Ca₂Cu₃AlSi₄ (space group P-4m2) was studied in r2SCAN, where its average volume of calcium atoms by Bader partitioning equals 12.9 Å3, its average volume of copper atoms by Bader partitioning equals 15.7 Å3, its average volume of aluminum atoms by Bader partitioning equals 7.3 Å3 and its average volume of silicon atoms by Bader partitioning equals 21.1 Å3.
P₃N₃Cl₃F₃ (space group Cmc2₁) was studied in r2SCAN+rVV10, where its number of 3p electrons per phosphorus atom in filled states equals 1.4, its occupied P 3p band centre relative to the VBM equals -5.79 eV, its number of 2p electrons per nitrogen atom in filled states equals 4.4, its occupied N 2p band centre relative to the VBM equals -2.45 eV, its number of 3p electrons per chlorine atom in filled states equals 5.2 and its occupied Cl 3p band centre relative to the VBM equals -2.22 eV.
Within r2SCAN, Fr₃LaF₆ (space group C2/m) is found to have a volume of 26.9 Å^3/atom.
Within r2SCAN, Li8Ce7Ge10 (space group Cmmm) is found to have an average volume of lithium atoms by Bader partitioning of 3.5 Å3, an average volume of cerium atoms by Bader partitioning of 23.3 Å3 and an average volume of germanium atoms by Bader partitioning of 32.7 Å3.
Within r2SCAN, Cr₃NiRh₁₂ (space group P4/mmm) is found to have a shortest Ni–Rh distance of 2.65 Å, a Rh–Rh nearest-neighbor distance of 2.65 Å and a shortest Cr–Rh distance of 2.66 Å.
Within r2SCAN+rVV10, PrOI (space group P4/nmm) is found to have an electron mass m* in the basal (ab) plane of 1.3 mₑ and a me* along c of 1.1 mₑ.
Within r2SCAN, Ti₆ZnGa₂ (space group C2/m) is found to have a Ti 3d contribution to N(EF) in states per eV per Ti atom of 0.94, a Zn 3d contribution to N(EF) in states per eV per Zn atom of 0.010, a Ga 4s contribution to N(EF) in states per eV per Ga atom of 0.013 and a Ga 4p contribution to N(EF) in states per eV per Ga atom of 0.21.
Within r2SCAN+SOC, Ba₂LaAlTe₅ (space group Cmc2₁) is found to have a SOC-induced valence-band spin splitting of 0.00 meV, a linear-in-k valence-band spin-splitting parameter of 0.15 eV Å, an energy separation of the spin-split conduction bands of 0.00 meV and a linear spin-splitting coefficient of the conduction band of 0.29 eV Å.
Within r2SCAN, ThTa₂O₇ (space group C2/m) is found to have a bulk modulus B of 188 GPa.
Within r2SCAN, SmScGe (space group I4/mmm) is found to have an unscreened intraband plasma energy of 2.19 eV, a minimum unscreened plasma energy over polarizations of 1.45 eV, a first (lowest) plasmon energy of 14.34 eV, a solar-weighted absorptance of an optically thick sample of 54 %, a visible transmittance T_vis at a film thickness of 10 nm of 28 % and a spectral width of the indefinite-permittivity range of 0.00 eV.
Within r2SCAN+U, K₃Li₂VF₈ (space group P-3m1) is found to have a shortest Li–F distance of 1.71 Å, a shortest V–F distance of 1.94 Å and a shortest K–F distance of 2.41 Å.
Within r2SCAN shifted to the HSE06 gap, Tl₄Sb₂O₅ (space group Cm) is found to have a calculated absorption onset relative to the band gap of 0.50 eV, an energy at which direct absorption first reaches 10 per micrometre of 3.22 eV, a direct-transition absorption coefficient α(589 nm) of 0.00 per μm and an ideal solar cell efficiency for a 0.5 μm thick absorber with direct absorption only of 4.3 %.
Al₄B₆O₁₅ (space group R3) was studied in r2SCAN shifted to the HSE06 gap, where its RI (long-wavelength limit) equals 1.59, its high-frequency dielectric constant ε∞ equals 2.53, its RI at 589 nm equals 1.60, its long-wavelength birefringence equals 0.036, its refractive-index anisotropy at 589 nm equals 0.037 and its Abbe no. equals 88.
Within r2SCAN+rVV10, Rb₃Sm₂YTe₆ (space group C2/m) is found to have a CBM effective mass of 0.50 mₑ.
Within r2SCAN+rVV10, AgAuTe2S2 (space group P2/c) is found to have an ε2 at 3 eV excluding the intraband (Drude) term of 9.4 and an ε2 at 5 eV excluding the intraband (Drude) term of 8.3.
CaMgAu₄ (space group P6/mmm) was studied in r2SCAN, where its average net Bader charge per Ca atom equals 1.48 e, its average net Bader charge per Mg atom equals 1.61 e and its average net Bader charge per Au atom equals -0.77 e.